Computed values

With r2SCAN+rVV10, we obtain for an isolated slab with 6 metal-atom layers built from bulk antipolar Pbca HfO$_{2}$ in the (001) orientation (10.0 × 5.2 × 5.0 Å cell setting, -1.5% equibiaxial strain, adsorbate-free) (remark: not checked against measurements) a surface energy (mean of both faces, relative to the equally strained crystal) of 2.26 J/m², an energy relative to the bulk monoclinic (P21/c) phase without strain of 643.2 meV per cation, an energy of the equally strained crystal that it was cut from relative to the bulk monoclinic (P21/c) phase without strain of 48.8 meV per cation and a magnitude of the difference between its faces' vacuum levels of 0.00 eV.

Calculations on a free-standing (110) slab of polar orthorhombic (Pca21) ZrO$_{2}$ with 8 cation layers (P ∥ c, 5 H$_{2}$O(ads) per face, 37 Å² cell) with r2SCAN+rVV10 (remark: this method missed its lab check) yield a surface energy (mean of both faces, relative to the crystal and free H2O at 0 K) of -0.94 J/m² and an energy change from the bare film (per H2O taken up, negative if favorable) of -1.313 eV.

With LDA on r2SCAN+rVV10 geometries, we obtain for a free-standing (100) film of 12 cation layers cut from polar orthorhombic (Pca21) Hf0.5Zr0.5O2 (polar axis c, Hf and Zr in alternate planes, bare) (remark: not checked against measurements) a surface energy (mean of both faces) of 1.83 J/m², an energy relative to the bulk monoclinic (P21/c) phase of 286.4 meV per cation, an energy of the crystal that it was cut from relative to the bulk monoclinic (P21/c) phase of 43.3 meV per cation and a vacuum level at the polarization's positive face minus that at its negative face of -0.41 eV.